Computed values

Q: What does ωB97M-V/SMD//B3LYP-D4 with no outer waters give for aqueous [TiOF2(OH)2]²⁻ (distorted square pyramidal, singlet)?
A: The minimum Ti–F Wiberg bond order is 0.52, the Ti–F Wiberg bond index (highest value) is 0.54, the titanium–oxo Wiberg bond order (WBO) is 1.65, the lowest Ti–OH WBI is 0.60 and the Ti–OH Wiberg bond order (highest value) is 0.62.